HSE gives a neutral Mg vacancy in MgYNi4 in F-43m (24-atom cell) a density of states within about 0.4 eV of the Fermi level of 0.549 states/eV per atom.